formula, space group, system, experiment, functional, remark, result
TiTaO4, "P-42_1m, #113", "-2.25% equibiaxial strain in (001), other strain components zero", -, r²SCAN, -, "largest spin moment on one atom 0.775 μB; energy relative to the unstrained cell 20.77 meV/atom; mean in-plane stress, positive in tension -13.09 GPa"
LuCoSn, "Pnma, #62", -, -, GGA-PBE, -, energy of formation -0.47 eV per atom
WO3 (tungstia), "Cmcm, #63", -, "WO3 (P21/c): electron mass 0.9 m_e (298 K, approximate value)", GGA-PBE, -, mean electron mass 0.37 electron masses
AuIn, P4/mmm, -, -, PBE+D3, -, volume 20.8 Å³ per atom
Ba2TiSnO6, "Pmm2, #25", -, -, PET-MAD-S 1.6+D3(BJ) (machine-learned potential), -, volume 13.4 Å³ per atom
Fe2Co7Ni, P3m1, +3% biaxial strain in the (0001) plane, -, MEAM (force field), -, volume 11.6 Å³ per atom
PdNiSi2, "P4mm, #99", -, -, PET-OMat-S (machine-learned potential), -, bulk modulus 160 GPa
MgCl2 (anhydrous magnesium chloride), "P4_2/mnm, #136", "biaxial ε∥ = +2%, (001) plane", unstrained MgCl2 (R-3m): band gap 9.2 eV, HSE06@PBE, -, calculated smallest direct gap 5.894 eV
Ag2TaNbO6, "R3, #146", -, -, HSE06@PBE, -, calculated smallest direct gap 3.995 eV
HfTiSiGe, "Pmmm, #47", -, -, PET-OMAD-S (machine-learned potential), without LO-TO splitting, top optical phonon 317 cm⁻¹
ZrWAlC, P-3m1, P3m1 order with 0% unlike pairs, -, GGA-PBEsol, -, volume 14.9 Å³ per atom
FeCO3 (iron(II) carbonate), "R-3c, #167", at a pressure of 5 GPa, -, MACE-MPA-0 (machine-learned potential), without LO-TO splitting, top optical phonon 1320 cm⁻¹